Calculated properties

When 1T-hafnium(IV) sulfide in P-3m1, no. 164 is calculated with PET-OMat-S+D3(BJ) (machine-learned potential), the min. optical phonon freq. at Γ (imag. as negative) is 141.0 cm^-1.

When hexagonal Na₃Sr₃AsSb₂ in P-62m, no. 189 (P = 3 GPa) is calculated with PET-OMat-S (machine-learned potential), the min. optical phonon freq. at Γ (imag. as negative) is 88.43 cm^-1.

When hexagonal Hf₅TiS₆ in P-62m, no. 189 ((0001)-plane biaxial strain: -1%) is calculated with PBEsol, the min. optical phonon freq. at Γ (imag. as negative) is 135.5 cm^-1.

We ran r2SCAN on Cd2SrAs2 in P-3m1 and found that its min. optical phonon freq. at Γ (imag. as negative) is 61.19 cm^-1.